Simulation summary

According to r2SCAN, cubic AgCr4SnSe8 in F-43m, no. 216 has an Ag 4d electron count per atom (filled states) of 9.8, an occupied Ag 4d band center relative to the Fermi level of -4.19 eV, a Cr 3d electron count per atom (filled states) of 4.7, an occupied Cr 3d band center relative to the Fermi level of -2.78 eV, a Sn 5s electron count per atom (filled states) of 1.6 and an occupied Sn 5s band center relative to the Fermi level of -7.43 eV. At the r2SCAN level, SrHfP2 in R3m shows a Hf 5d electron count per atom (filled states) of 2.7, a P 3p electron count per atom (filled states) of 4.3 and an occupied P 3p band center relative to the Fermi level of -2.48 eV. According to r2SCAN, orthorhombic Ti6NbRu5 in Immm, no. 71 has a Ti 3d electron count per atom (filled states) of 2.8, an occupied Ti 3d band center relative to the Fermi level of -2.07 eV, a Nb 4d electron count per atom (filled states) of 4.6, an occupied Nb 4d band center relative to the Fermi level of -1.59 eV, a Ru 4d electron count per atom (filled states) of 7.4 and an occupied Ru 4d band center relative to the Fermi level of -2.62 eV. According to r2SCAN, monoclinic Cu8AuAl2 in C2/m, no. 12 has a Cu 3d electron count per atom (filled states) of 9.8, an occupied Cu 3d band center relative to the Fermi level of -3.28 eV, an Au 5d electron count per atom (filled states) of 9.7, an occupied Au 5d band center relative to the Fermi level of -5.19 eV, an Al 3p electron count per atom (filled states) of 2.7 and an occupied Al 3p band center relative to the Fermi level of -4.27 eV. According to r2SCAN, tetragonal Y2RuPt3Ga4 in P-4m2, no. 115 has an Y 4d electron count per atom (filled states) of 1.8, an occupied Y 4d band center relative to the Fermi level of -2.74 eV, a Ru 4d electron count per atom (filled states) of 7.5, an occupied Ru 4d band center relative to the Fermi level of -1.94 eV, a Pt 5d electron count per atom (filled states) of 9.0 and an occupied Pt 5d band center relative to the Fermi level of -3.85 eV. According to r2SCAN+rVV10, monoclinic C16H18BrNO4 in P21, no. 4 has a N 2p electron count per atom (filled states) of 1.9, an occupied N 2p band centre relative to the VBM of -7.69 eV, a Br 4p electron count per atom (filled states) of 5.1 and an occupied Br 4p band centre relative to the VBM of -2.08 eV. According to r2SCAN, orthorhombic LaRu2AlC in Cmcm, no. 63 has an Al 3p electron count per atom (filled states) of 2.1, an occupied Al 3p band center relative to the Fermi level of -2.64 eV, a C 2p electron count per atom (filled states) of 3.0 and an occupied C 2p band center relative to the Fermi level of -4.03 eV. According to r2SCAN, tetragonal LaYCuZn in P4mm, no. 99 has a Cu 3d electron count per atom (filled states) of 9.7, an occupied Cu 3d band center relative to the Fermi level of -3.11 eV, a Zn 3d electron count per atom (filled states) of 9.9 and an occupied Zn 3d band center relative to the Fermi level of -7.24 eV. According to r2SCAN, tetragonal Cu5Au2Ga in I4/mmm, no. 139 has a Ga 4p electron count per atom (filled states) of 2.9 and an occupied Ga 4p band center relative to the Fermi level of -4.05 eV. At the r2SCAN level, MgAuSb in F-43m shows an Au 5d electron count per atom (filled states) of 9.7, an occupied Au 5d band center relative to the Fermi level of -6.20 eV, a Sb 5s electron count per atom (filled states) of 1.8, an occupied Sb 5s band center relative to the Fermi level of -10.46 eV, a Sb 5p electron count per atom (filled states) of 4.2 and an occupied Sb 5p band center relative to the Fermi level of -4.08 eV. At the r2SCAN+rVV10 level, C18H3BF12 in Aea2 shows a F 2p electron count per atom (filled states) of 5.3 and an occupied F 2p band centre relative to the VBM of -6.01 eV. At the r2SCAN+rVV10 level, triclinic C16H11BrI2Te in P-1, no. 2 shows a C 2p electron count per atom (filled states) of 3.1, a H 1s electron count per atom (filled states) of 0.7, an occupied H 1s band centre relative to the VBM of -5.90 eV, a Te 5s electron count per atom (filled states) of 1.7, an occupied Te 5s band centre relative to the VBM of -11.02 eV and a Te 5p electron count per atom (filled states) of 3.2. According to r2SCAN, Sr2Zn3Al in Fmmm has a Zn 3d electron count per atom (filled states) of 10, an occupied Zn 3d band center relative to the Fermi level of -7.31 eV, an Al 3p electron count per atom (filled states) of 3.5 and an occupied Al 3p band center relative to the Fermi level of -1.54 eV. At the r2SCAN level, tetragonal Ni9Al2As in P4/mmm, no. 123 shows an As 4p electron count per atom (filled states) of 3.7 and an occupied As 4p band center relative to the Fermi level of -5.80 eV. According to r2SCAN, Zn2Ga3Al in P21/m has an Al 3p electron count per atom (filled states) of 2.2 and an occupied Al 3p band center relative to the Fermi level of -4.52 eV. According to r2SCAN, Pd3BiSe in Imma has a Pd 4d electron count per atom (filled states) of 9.3, an occupied Pd 4d band center relative to the Fermi level of -2.85 eV, a Bi 6s electron count per atom (filled states) of 1.8, an occupied Bi 6s band center relative to the Fermi level of -11.13 eV, a Bi 6p electron count per atom (filled states) of 2.9 and an occupied Bi 6p band center relative to the Fermi level of -3.34 eV. According to r2SCAN, tetragonal Hf5Rh4Pd in P4/mmm, no. 123 has a Hf 5d electron count per atom (filled states) of 2.9, an occupied Hf 5d band center relative to the Fermi level of -3.18 eV, a Rh 4d electron count per atom (filled states) of 8.3, an occupied Rh 4d band center relative to the Fermi level of -3.43 eV, a Pd 4d electron count per atom (filled states) of 9.2 and an occupied Pd 4d band center relative to the Fermi level of -4.02 eV. According to r2SCAN, V2CrPd9 in P4/mmm has a V 3d electron count per atom (filled states) of 3.7, an occupied V 3d band center relative to the Fermi level of -2.01 eV, a Cr 3d electron count per atom (filled states) of 4.8, an occupied Cr 3d band center relative to the Fermi level of -1.71 eV, a Pd 4d electron count per atom (filled states) of 9.3 and an occupied Pd 4d band center relative to the Fermi level of -3.03 eV. According to r2SCAN+rVV10, Cs2AcBiS4 in P2/m has an Ac 5f electron count per atom (filled states) of 0.5, an occupied Ac 5f band centre relative to the VBM of -2.63 eV, a S 3p electron count per atom (filled states) of 4.9 and an occupied S 3p band centre relative to the VBM of -1.30 eV. At the r2SCAN level, W3Al4 in I4/mmm shows a W 5d electron count per atom (filled states) of 5.2, an occupied W 5d band center relative to the Fermi level of -2.25 eV, an Al 3p electron count per atom (filled states) of 2.2 and an occupied Al 3p band center relative to the Fermi level of -3.65 eV. According to r2SCAN, tetragonal CaRh4In3 in P4/mmm, no. 123 has a Rh 4d electron count per atom (filled states) of 8.6, an occupied Rh 4d band center relative to the Fermi level of -2.12 eV, an In 5s electron count per atom (filled states) of 1.1, an occupied In 5s band center relative to the Fermi level of -6.40 eV, an In 5p electron count per atom (filled states) of 2.1 and an occupied In 5p band center relative to the Fermi level of -3.40 eV. At the r2SCAN level, orthorhombic Y4C2P in Cmcm, no. 63 shows an Y 4d electron count per atom (filled states) of 1.9, a C 2p electron count per atom (filled states) of 3.4, an occupied C 2p band center relative to the Fermi level of -1.66 eV, a P 3p electron count per atom (filled states) of 4.0 and an occupied P 3p band center relative to the Fermi level of -3.03 eV. At the r2SCAN level, orthorhombic GdY2Mg3HgAl2 in Amm2, no. 38 shows a Hg 5d electron count per atom (filled states) of 9.9, an occupied Hg 5d band center relative to the Fermi level of -7.81 eV, an Al 3p electron count per atom (filled states) of 2.9 and an occupied Al 3p band center relative to the Fermi level of -1.48 eV. At the r2SCAN level, CrFe2Ir9 in P4/mmm shows a Cr 3d electron count per atom (filled states) of 5.0, an occupied Cr 3d band center relative to the Fermi level of -2.54 eV, a Fe 3d electron count per atom (filled states) of 6.5, an occupied Fe 3d band center relative to the Fermi level of -3.60 eV, an Ir 5d electron count per atom (filled states) of 7.9 and an occupied Ir 5d band center relative to the Fermi level of -3.61 eV.